Computed values

- Nb$_2$Pd$_3$Pt$_3$ [No. 21]: BEEF-vdW formation energy per atom -0.5 eV/atom
- ordered BeSi$_{0.5}$Ge$_{0.5}$P$_{1.5}$Sb$_{0.5}$ [No. 1]: MACE-MPA-0 (machine-learned potential) formation energy per atom -0.2 eV/atom
- Hf$_4$N$_2$AsSb [No. 187]: mBEEF formation energy per atom -1.2 eV/atom
- Sc$_3$Ir$_2$In$_3$ [No. 189]: SevenNet-l3i5 (machine-learned potential) formation energy per atom -0.7 eV/atom
- LaZrPO6 [P312]: r2SCAN+D3(BJ)-ATM formation energy per atom -3.1 eV/atom
- BaZrS$_3$ [No. 167]: LDA (remark: doubtful: it includes the strain energy of another functional's geometry) formation energy per atom -2.0 eV/atom
- YRh$_2$NiB [No. 123]: GAM formation energy per atom -0.6 eV/atom
- Zr$_2$Pt$_2$GaP [No. 122]: r²SCAN formation energy per atom -1.1 eV/atom
- NbZrAg [No. 107]: r²SCAN formation energy per atom 0.1 eV/atom
- Fr2KH3 [I4/mmm]: PET-MAD-S 1.6 (machine-learned potential) formation energy per atom -0.1 eV/atom
- Cu$_2$CoBr$_4$ [No. 121]: r²SCAN formation energy per atom -0.6 eV/atom
- Cs2Hg3Sn2S8 [P-1]: PBEsol formation energy per atom -0.6 eV/atom
- Hf3SnH [Pm-3m]: r2SCAN+SOC formation energy per atom -0.3 eV/atom
- CdBiP [I212121]: vdW-DF3-opt2 formation energy per atom 0.1 eV/atom
- Au$_8$Mn$_3$Cu [No. 12]: SevenNet-0 (machine-learned potential) formation energy per atom -0.1 eV/atom
- Ti8Pb3Ge [Imm2]: PBEsol formation energy per atom -0.2 eV/atom
- Fe$_5$Ni [No. 123]: r2SCAN-L (remark: not the ground state; doubtful: it includes the strain energy of another functional's geometry) formation energy per atom 0.0 eV/atom
- In$_2$AlNAs$_2$ [No. 156]: r2SCAN+SOC formation energy per atom -0.3 eV/atom
- ZrNb2Te6 [P-31m]: rVV10 formation energy per atom -0.5 eV/atom
- Sn$_2$GePb$_7$ [No. 160]: r²SCAN (remark: doubtful: it includes the strain energy of another functional's geometry) formation energy per atom 0.2 eV/atom
- AgAuSn$_4$Bi$_6$ [No. 1]: PBEsol formation energy per atom 0.2 eV/atom
- CsPbTlCl6 [P312]: LDA (remark: doubtful: it includes the strain energy of another functional's geometry) formation energy per atom -1.3 eV/atom
- ScTi5Ru2Al4 [I4mm]: PBEsol formation energy per atom -0.4 eV/atom
- Zr3Ag3Cu2 [P-62m]: HSE06 formation energy per atom 0.0 eV/atom